DFT results

formula & symmetry & functional & remark & result \\
\hline
rhombohedral TbNaO$_2$ & R$\bar{3}$m & DFT-r2SCAN & - & V/N 13.9 Å³ per atom \\
Fe2AlS4 & Fd-3m & DFT-r2SCAN & the magnetic order is undecided & max. atomic moment 3.63 Bohr magnetons; saturation magnetic polarisation J$_s$ 0.00 T; unsigned degree of spin polarisation at E$_F$ 0.0 % \\